DFT results

ZrAuGa (F$\bar{4}$3m) was studied in PBEsol, where its m$_e$* equals 0.37 m_e.